Calculated properties

Calculations on ordered Hf$_{0.4}$Zr$_{0.6}$O$_2$ [#139] (under biaxial strain of -0.5% in the (001) plane) with MACE-MPA-0 (machine-learned potential) yield an E(ε) − E(0) of 1.054 meV/atom and a mean in-plane normal stress in the tension-positive convention of -3.025 GPa.
Calculations on 1T-HfSe$_2$ (under biaxial strain of -1% in the (0001) plane) with PET-MAD-S 1.6+D3(BJ) (machine-learned potential) yield a lowest q = 0 optical phonon frequency ν$_{opt}$ (minus sign if imaginary) of 112.0 cm-1.
Calculations on NbAl [P4/mmm] with MACE-MPA-0 (machine-learned potential) yield a Voigt–Reuss–Hill shear modulus of 44.89 GPa, a Young's modulus (Voigt–Reuss–Hill average) of 124.9 GPa, an elastic tensor component C$_{11}$ of 329.2 GPa, an elastic tensor component C$_{12}$ of 110.3 GPa, an elastic tensor component C$_{13}$ of 151.0 GPa and an elastic tensor component C$_{33}$ of 242.8 GPa.
Calculations on SrBaZr$_2$O$_6$ [#25] with PBEsol yield a formation energy of -3.57 eV per atom.
With PBEsol, we obtain for Sc$_2$Ti$_2$O$_7$ [#12] (+0.75% uniaxial strain parallel to [100]) a cell length a of 6.391 Å, a cell parameter along the b axis of 8.835 Å, a lattice constant c of 5.154 Å, a crystallographic density D$_x$ of 3.450 g/cm3, a mean nearest-neighbour (NN) spacing of 1.872 Å and a minimum first-shell distance around Sc of 2.046 Å.
Calculations on B3 AlP (-3% uniaxial strain parallel to [110]) with PBEsol yield a calculated direct band gap of 2.986 eV. Experimentally, unstrained AlP (zincblende, F-43m) has a smallest direct gap of 3.62 eV (298 K).
With rev-vdW-DF2, we obtain for WSeTe [#187] (+1% (0001) biaxial strain, out-of-plane dimension fixed) a lowest q = 0 optical phonon frequency ν$_{opt}$ (minus sign if imaginary) of 21.99 cm-1.
With PET-MAD-S 1.6 (machine-learned potential), we obtain for CaCu3Zn2 [Cmmm] (remark: without LO-TO splitting) a highest optical phonon frequency at Γ of 241 cm-1.
Calculations on Hf2WMoN4 [P4mm] (on the lattice of Hf2ZrMoN4) with PBE yield a mean nearest-neighbour (NN) spacing of 2.156 Å and an average W-site bond length (6 nearest neighbors) of 2.263 Å.
Calculations on ordered Zr$_{0.75}$Ti$_{0.25}$O$_2$ [#25] with r2SCAN (remark: doubtful: it includes the strain energy of another functional's geometry) yield a formation energy of -3.61 eV per atom.
With PBEsol, we obtain for MnFe$_3$Co$_4$ [#8] a cell length a of 4.848 Å, a cell parameter along the b axis of 7.893 Å, a lattice constant c of 4.842 Å, a crystallographic density D$_x$ of 8.697 g/cm3, a mean nearest-neighbour (NN) spacing of 2.403 Å and a β angle of the conventional unit cell of 109.2 degrees.
Calculations on NaPSe2 [C2/m] with PBEsol yield a hole effective mass m$_h$* harmonically averaged over directions of 1.471 m0.